When BaMg2PtSi in I4mm, No. 107 is calculated with DFT (r2SCAN), the absorption cross section per particle volume (C_abs/V) for a small sphere immersed in water, 400 to 700 nm is 18 μm²/μm³ and the absorption cross section per particle volume (C_abs/V) for a small sphere immersed in water, 700 to 1350 nm is 5.0 μm²/μm³.
When Zr3RhSe in Cmcm, No. 63 is calculated with DFT (r2SCAN), the absorption cross section per particle volume (C_abs/V) for a small sphere immersed in water, 400 to 700 nm is 17 μm²/μm³ and the absorption cross section per particle volume (C_abs/V) for a small sphere immersed in water, 700 to 1350 nm is 4.6 μm²/μm³.